[GGA-PBEsol] MgCd7Te8 in Fmm2, neutral Te vacancy (site 4 of 4), 32-atom cell, from the pure elements: formation energy E_f = 2.68 eV
[BEEF-vdW] Ca2Rh3PtSn4 in P-4m2, neutral Pt-on-Rh antisite (4-fold site), 30-atom cell, from the pure elements (remark: doubtful: it includes the strain energy of another functional's geometry): formation energy E_f = 0.01 eV
[DFT-LDA] Cd4HgZnTe6 in R3, No. 146, neutral Te_Cd (site 1 of 2), 24-atom cell, from the pure elements (remark: doubtful: it includes the strain energy of another functional's geometry): formation energy E_f = 2.01 eV
[SevenNet-0 (machine-learned potential)] Ga3Al4As6Sb in Imm2, No. 44, neutral Al_i, 28-atom cell, from the pure elements: formation energy E_f = 1.59 eV
[HSE] Y8Ge3PS4 in R-3m, No. 166, neutral V_S (site 1 of 2), 32-atom cell, from the pure elements (remark: doubtful: it includes the strain energy of another functional's geometry): formation energy E_f = 4.91 eV
[r²SCAN] Sc5Cu2 in C2/c, neutral Sc vacancy (next to 4 Cu and 8 Sc), 28-atom cell, Sc-rich: formation energy E_f = 1.68 eV
[HSE] W3MoS6Se2 in P-6m2, No. 187, neutral V_Se, 36-atom cell, from the pure elements (remark: doubtful: it includes the strain energy of another functional's geometry): formation energy E_f = 2.71 eV
[r2SCAN+D4] InGaPAs in P2, neutral P vacancy (site 1 of 2), 24-atom cell, from the pure elements: formation energy E_f = 2.78 eV
[DFT-LDA] In6PAs4Sb in P3m1, No. 156, neutral V_In (site 2 of 6), 36-atom cell, from the pure elements (remark: doubtful: it includes the strain energy of another functional's geometry): formation energy E_f = 4.05 eV
[LAK] In2Ga2Al3N7 in Cm, No. 8, neutral Al_In (site 1 of 2), 28-atom cell, from the pure elements (remark: doubtful: it includes the strain energy of another functional's geometry): formation energy E_f = -3.29 eV
[SevenNet-0 (machine-learned potential)] AgInGa2 in P4/mmm, No. 123, neutral Ag_In, 32-atom cell, from the pure elements: formation energy E_f = -0.02 eV
[HSE] PtNi2B in Cmcm, No. 63, neutral O_i, 24-atom cell, from the pure elements (remark: doubtful: it includes the strain energy of another functional's geometry): formation energy E_f = 0.55 eV
[BEEF-vdW] Ca3Ni4Sn4 in I-43m, No. 217, neutral Ca_Sn, 33-atom cell, from the pure elements (remark: doubtful: it includes the strain energy of another functional's geometry): formation energy E_f = 1.39 eV
[AM05] In2AlPAs2 in P3m1, No. 156, neutral V_P (next to 3 Al and 1 In), 48-atom cell, from the pure elements (remark: doubtful: it includes the strain energy of another functional's geometry): formation energy E_f = 3.08 eV
[DFT-LDA] In3Ga5As8 in Pm, No. 6, neutral Ga_In (site 3 of 3), 32-atom cell, from the pure elements (remark: doubtful: it includes the strain energy of another functional's geometry): formation energy E_f = -0.10 eV
[r²SCAN] PdNb2S2Se4 in C2/m, neutral Se vacancy (next to 2 Nb and 1 Pd), 27-atom cell, from the pure elements (remark: doubtful: it includes the strain energy of another functional's geometry): formation energy E_f = 2.38 eV
[GGA-PBEsol] Ca4Bi2Sb in I-42d, No. 122, neutral Sb_Bi, 28-atom cell, from the pure elements: formation energy E_f = -0.30 eV
[MACE-MPA-0 (machine-learned potential)] ScAlNb2O8 in Cm, No. 8, neutral Al_Nb (5-fold site), 36-atom cell, from the pure elements: formation energy E_f = 3.40 eV
[GGA-PBEsol] BaZn2AlGe in I4mm, No. 107, neutral V_Zn, 25-atom cell, from the pure elements: formation energy E_f = 1.12 eV
[AM05] In4BiTe3 in I4/mmm, neutral In vacancy (next to 1 Bi and 5 Te), 32-atom cell, from the pure elements (remark: doubtful: it includes the strain energy of another functional's geometry): formation energy E_f = 0.80 eV
[PET-OMat-S (machine-learned potential)] W2CrS4Se2 in P3m1, No. 156, neutral V_S (site 3 of 4), 36-atom cell, from the pure elements (remark: doubtful: it includes the strain energy of another functional's geometry): formation energy E_f = 3.22 eV
[r2SCAN+rVV10] Na4AgI5 in R-3m, No. 166, neutral V_Na (site 2 of 2), 30-atom cell, from the pure elements (remark: doubtful: it includes the strain energy of another functional's geometry): formation energy E_f = 3.61 eV
[HSE] NaBa3Ru2O9 in P-3m1, neutral Na-on-Ba antisite (site 1 of 2), 30-atom cell, from the pure elements (remark: doubtful: it includes the strain energy of another functional's geometry): formation energy E_f = 4.29 eV
[HSE] Mn3AgN in P-4m2, No. 115, neutral V_N, 30-atom cell, from the pure elements (remark: doubtful: it includes the strain energy of another functional's geometry): formation energy E_f = 0.82 eV